DFT results

formula	space group	theory	energy relative to the Imma order [meV/atom]
Pb3CdTe4	P4/mmm	DFT-PBEsol	6.223